DFT results

Calculations on a nearest-neighbor Al$_{\mathrm{La}}$–Ge$_{\mathrm{La}}$ pair in A-type La$_{2}$O$_{3}$ (charge 0, spin 1/2, about C1 symmetry, nucleus: La with 7 O at 2.34 to 2.76 Å, 3.8 Å from the atom with the most spin, mean of 2 alike) with r2SCAN on HSE06 geometries (remark: this charge is never the stable one; the isotropic part lacks core polarization) yield an isotropic ¹³⁹La hyperfine coupling a of 30.4 MHz and an axial ¹³⁹La hyperfine coupling b (A∥ = a + 2b) of 2.08 MHz.